neodymium-doped ZrO₂ in the polar Pca2_1 phase, Nd on 6.25% of cation sites with compensating V_O on 1.56% of O sites, biaxially strained (-2%) (001) film, single Zr₃₀Nd₂O₆₃ SQS, coherent polarization reversal by exchange of the polar and nonpolar spacer layers
functional: r2SCAN+rVV10
mean anion–cation relative displacement: 0.545 Å
path-averaged Z* per anion: -2.05 e

wurtzite Zn0.67Mg0.33O with Ge on 4.17% of the cation sites and compensating vacancies on 4.17% of the cation sites, stress-free, one quasi-random Zn28Mg16Ge2O48 cell, uniform polarization reversal through the layered hexagonal structure
functional: r2SCAN+rVV10
mean anion–cation relative displacement: 1.139 Å
path-averaged Z* per anion: -2.03 e

polar HfO₂ (Pca2_1, No. 29) with 12.5% overall cation-site La occupancy built up by successively filling adjacent cation layers parallel to the bc plane and 3.12% of the O positions left empty to compensate, mechanically free Hf₂₈La₄O₆₂ cell, single-domain switching by way of Pbcm, oxygen traversing the cation layers
functional: r2SCAN+rVV10
remark: includes an atom's hop to another site
mean anion–cation relative displacement: 0.683 Å
path-averaged Z* per anion: -2.02 e

polar o-HfO₂ co-doped on the cation sublattice with Sr (3.12%) and Mo (3.12%), no applied stress, Hf₃₀SrMoO₆₄ quasirandom supercell (one configuration), homogeneous reversal via polar-spacer layer interchange
functional: r2SCAN+rVV10
mean anion–cation relative displacement: 0.568 Å
path-averaged Z* per anion: -1.95 e

erbium-doped Hf₀.₅Zr₀.₅O₂ in the polar Pca2_1 phase, Er on 6.25% of cation sites with compensating V_O on 1.56% of O sites, biaxially strained (0%) (111) film, single Hf₁₅Zr₁₅Er₂O₆₃ SQS, coherent polarization reversal by exchange of the polar and nonpolar spacer layers
functional: r2SCAN+rVV10
mean anion–cation relative displacement: 0.535 Å
path-averaged Z* per anion: -1.96 e

AlN in the wurtzite structure with 25% Mg and 25% Zr cation substitution and with doped and dopant-free cation planes alternating along c, stress: 0, cell: Al₂₄Mg₁₂Zr₁₂N₄₈, polarization switching: homogeneous, path: via layered hexagonal
functional: r2SCAN+rVV10
mean anion–cation relative displacement: 1.152 Å
path-averaged Z* per anion: -2.94 e

polar orthorhombic (Pca21) HfO2 with Ce on 6.25% of the cation sites, (001) film at +3% biaxial strain, one quasi-random Hf30Ce2O64 cell, uniform polarization reversal with oxygen crossing the cation planes, through Pbcm
functional: r2SCAN+rVV10
mean anion–cation relative displacement: 0.769 Å
path-averaged Z* per anion: -2.13 e